[HSE06] Mg2Ti4CN (space group P-3m1, #164): DOS within ~0.2 eV of EF = 0.404 states/eV per atom